DFT results

Ba3SiS5 in #215 | r2SCAN+D3(BJ) | conduction-band effective mass 0.65 m₀